Computed values

crystal & space group & case & method & distance between the Cu-Cu neighbours that the load stretches most (at 0% biaxial strain) [Å] & distance between the Cu-Cu neighbours that the load stretches most (at 0.8% biaxial strain) [Å] & distance between the Cu-Cu neighbours that the load stretches most (at 2% biaxial strain) [Å] & distance between the Cu-Cu neighbours that the load stretches most (at 4% biaxial strain) [Å] & distance between the Cu-Cu neighbours that the load stretches most (at 5% biaxial strain) [Å] & distance between the Cu-Cu neighbours that the load stretches most (at 6% biaxial strain) [Å] \\
\hline
Cu & No. 225 & (100) biaxial tension, equal in-plane strains, zero out-of-plane normal stress & r2SCAN & 2.527 & 2.547 & 2.577 & 2.628 & 2.653 & 2.678 \\